First-principles data

According to r2SCAN meta-GGA, the (001) surface of Sr14Nb6O29 (P1) (remark: may be polar) has an E_surf of 0.81 J/m².

According to r²SCAN+rVV10, the (103) face of Ge₂SiSe₆ (I4̄2d) has an E_surf of 0.62 J/m².

At the r2SCAN meta-GGA level, the (30-32) surface of YRhSn (P-62m) shows an E_surf of 1.24 J/m².

At the r²SCAN+rVV10 level, the (0001) surface of Bi2AsS (R-3m) shows an E_surf of 0.30 J/m².

According to r2SCAN meta-GGA, the (010) face of La₇LuTa₈O₈N₁₆ (Cm) (remark: perhaps lowered by a distortion) has an E_surf of 1.40 J/m².

According to r2SCAN meta-GGA, the (205̄) face of NaCu₃Sb₂ (C2/m) has an E_surf of 0.45 J/m².

At the r2SCAN meta-GGA level, the (202̄1) face of Au₂Ga₂Sb (P6₃/mmc) shows an E_surf of 0.64 J/m².

At the RPBE level, the (0001) face of CdSnBiSb (R3m) shows an E_surf of 0.12 J/m².

According to r2SCAN meta-GGA, the (110) face of Pt₃Sn₂ (Cmcm) has an E_surf of 1.05 J/m².

According to r2SCAN meta-GGA, the (111) face of YGe₂ (Cmcm) has an E_surf of 0.72 J/m².

According to r2SCAN meta-GGA, the (102) surface of Be2GeSiP4 (I-4) has an E_surf of 1.22 J/m².

According to r2SCAN meta-GGA, the (1-10) surface of Ba2Ti11O24 (P1) (remark: may be polar) has an E_surf of 1.08 J/m².

At the r²SCAN+rVV10 level, the (110) face of KGaTe₂ (I4̄2d) shows an E_surf of 0.32 J/m².

According to r2SCAN meta-GGA, the (121) face of Ba₂PrGaS₅ (Ima2) has an E_surf of 0.63 J/m².

According to r2SCAN meta-GGA, the (111̄) face of TlHgSe (C2/m) has an E_surf of 0.21 J/m².

According to r2SCAN meta-GGA, the (113) surface of Ti4V3Mn5 (Amm2) has an E_surf of 2.35 J/m².

According to r2SCAN meta-GGA, the (101̄4) face of TiCrC₂ (R3̄m) has an E_surf of 1.52 J/m².

According to r2SCAN meta-GGA, the (11̄0) face of RuIn₃₂As₇P₂₄ (P1) has an E_surf of 0.63 J/m².

At the r2SCAN meta-GGA level, the (011) face of SrGaP (Pnma) shows an E_surf of 0.78 J/m².

According to r²SCAN+U+rVV10, the (100) face of CrZr₂O₆ (P1̄) has an E_surf of 0.73 J/m².

At the r²SCAN+rVV10 level, the (103) face of Ag₂BeSiSe₄ (I4̄) shows an E_surf of 0.60 J/m².

At the r2SCAN meta-GGA level, the (310) face of Ta₃B₂ (P4/mbm) shows an E_surf of 3.68 J/m².

At the r2SCAN meta-GGA level, the (111) face of MnAl₂Ge (Cmcm) shows an E_surf of 1.23 J/m².

According to r2SCAN meta-GGA, the (22-1) surface of Ru2Ir3 (C2/c) has an E_surf of 2.88 J/m².

At the r2SCAN meta-GGA level, the (001) face of Ti₂Pt₃ (Cmcm) shows an E_surf of 1.66 J/m².

At the r²SCAN+rVV10 level, the (101) face of MgCdGe₂As₄ (I4̄) shows an E_surf of 0.85 J/m².

At the r²SCAN+rVV10 level, the (201̄) face of Cu₂ZnGeTeSe₃ (Cm) shows an E_surf of 0.57 J/m².

According to r²SCAN+rVV10, the (101̄) face of TiMo₃As₄ (Pm) has an E_surf of 1.46 J/m².

At the r2SCAN meta-GGA level, the (410) face of Pt₂Ge₃ (Pnma) shows an E_surf of 1.08 J/m².

At the DFT-LDA level, the (101̄7) face of Zr₈C₄O₃ (R3̄m) shows an E_surf of 2.66 J/m².

At the r2SCAN meta-GGA level, the (110) surface of Ti2NiAl3 (P4/mmm) (no spin) shows an E_surf of 1.86 J/m².

According to r2SCAN meta-GGA, the (100) face of BeCdSi₂P₄ (I4̄) has an E_surf of 0.88 J/m².